First-principles data

| compound | symmetry | system | method | remark | result |
|---|---|---|---|---|---|
| Mo on B's site in free-standing monolayer h-BN | - | - | r2SCAN+rVV10 | the electrons may not be bound; such values missed their lab check | acceptor ionization energy (0/−) 4.59 eV; (0/-1) charge transition level relative to the vacuum level -1.45 eV |
| a-HfO$_2$ with an OH site density of 6.7 sites/nm² | - | reaction O-H* + Hf(MeCp)2Me2 → O-Hf(MeCp)Me2* + MeCpH (Hf(MeCp)2Me2 = dimethylbis(methylcyclopentadienyl)hafnium) at a full inhibitor layer of butanethiol (bound by BuSH + OH* → C4H9S* + H2O; 3.3 per nm²), 1.19 nm² cell | r2SCAN+rVV10 | not checked against measurements; a surface atom is drawn up, over an unknown barrier; one patch of a glass that a learned potential made; the separated products may be too high | energy of the separated products relative to the separated reactants 1.23 eV |
| amorphous InGaZnO4 with 6.9 OH per nm² | - | etch step *Ga + *OH + HI(g) → *Ga-I + H2O(g) (HI turning OH into H2O, with its I going to Ga), 1.16 nm² cell | rev-vdW-DF2//r2SCAN+rVV10 | not checked against measurements; one patch of a glass that a learned potential made; the surface is metastable, as it has a lower form | reactant adsorption energy before reaction (negative means binding) -0.38 eV; net reaction energy including product desorption, relative to the separated reactants -0.97 eV; E(adsorbed products) − E(separated reactants) -1.61 eV; energy of the desorbed gaseous product relative to its adsorbed state 0.64 eV |
| 180°-twisted ZrSe$_2$ bilayer with AbC CbA stacking | - | at +4% biaxial strain, sites lettered from the bottom, anions in capitals | LDA | not checked against measurements | E − E(AbC AcB) 54.90 meV per unit cell; perpendicular distance between facing atomic planes of neighbouring layers 3.446 Å |
| amorphous In-Zn-O with In:Zn = 1:1 | - | O atom (neighbours Zn at 1.91 Å (which has 4 O), Zn at 1.97 Å (4 O), Zn at 2.07 Å (4 O), In at 2.20 Å (5 O); 2.55 Å from the defect) at interstitial H (charge -1; as H on metal; nearest metals Zn at 1.7 Å, In at 1.8 Å, Zn at 2.5 Å, In at 2.8 Å and Zn at 3.3 Å) | r²SCAN | such values missed their lab check; a learned potential made the glass; usually not the lowest form at this charge | ¹⁷O quadrupole coupling C_Q (eQV_zz/h) -2.59 MHz; EFG asymmetry parameter η 0.36 |
| cyclo[CH$_2$CH$_2$CH$_2$CHCH]* on Mo(111) | - | - | optB88-vdW//rev-vdW-DF2 | the same calculation in rev-vdW-DF2 missed its lab check | adsorption energy (negative values indicate binding) -1.64 eV; ΔE$_{form}$ (ref. CH$_4$(g) and H$_2$(g)) 3.16 eV |
| initially clean Si(100)-p(2×2) with buckled dimers after adsorption of 5.1 HBr molecules per nm² | - | 1.18 nm² cell | r2SCAN+rVV10 | a rebuilt layer, which a real surface needn't reach | mean Bader charge per added bromine atom bonded to 1 Si -0.68 e; average Br–Si bond length of added Br bonded to 1 Si 2.231 Å |
| polar orthorhombic (Pca21) HfO$_2$ with Zr on 75% of the cation sites | - | stress-free, one quasi-random Zr24Hf8O64 cell, uniform polarization reversal through the tetragonal structure | r²SCAN | not checked against measurements | ferroelectric switching energy barrier 50.4 meV per formula unit; ΔE(reversed − initial), same dopant site occupancy 0.0 meV per formula unit; spontaneous polarisation along c, taken as half the switched charge 51.9 μC cm⁻² |
| a single Ru adatom on Ru(0001) with Si in a quarter of its top layer | - | - | RPBE | the same calculation in r2SCAN+rVV10 missed its lab check on metal adatoms; the added element's arrangement is assumed | E$_{ads}$ (vs. isolated atom, negative = bound) -5.023 eV |
| the gas-phase ion-pair formation e⁻ + La(iPrCp)3 → La(iPrCp)2⁺ (rearranged) + iPrCp⁻ + e⁻ | - | - | ωB97M-V//ωB97X-D3(BJ) | not checked against measurements | thermochemical onset at 0 K 6.81 eV |
| orthorhombic N$_2$OSi$_2$ | Cmc2$_1$, #36 | F$_{\mathrm{O}}$-Va$_{\mathrm{Si}}$ associate, charge -2, spin 1/2, about C1 symmetry, nucleus: N with 3 Si at 1.72 to 1.76 Å, 2.63 Å from the atom with the most spin | HSE | - | p-projected spin magnetization within the atom's PAW sphere 0.034 electrons |
| amorphous SiO2 with 4.1 OH per nm² | - | reaction O-H* + MoO2Cl2 → O-MoO2Cl* + HCl at a full inhibitor layer of butanoic acid (bound by nPrCOOH + OH* → C4H7O2* + H2O; 3.4 per nm²), 1.45 nm² cell, gas at 10 Pa | transition-state theory on rev-vdW-DF2//r2SCAN+rVV10 | not checked against measurements; an unconfirmed saddle; one patch of a glass that a learned potential made; the separated products may be too high; the slab has a lower form; with estimated vibrations | log10(r$_{net}$ / s⁻¹) per site at 250 °C, competing reactions neglected -10.4; log10(r$_{net}$ / s⁻¹) per site at 400 °C, competing reactions neglected -8.3; log10(r$_{net}$ / s⁻¹) per site at 550 °C, competing reactions neglected -6.9 |